Calculated properties

Within DFT-PBEsol, Mn₂FeZn in F4̄3m, cubic (remark: doubtful) is found to have a stiffness matrix element C44 of 123.6 GPa, a largest single-site spin moment (m_max) of 2.511 μB and a Hill-averaged Poisson ratio of 0.338.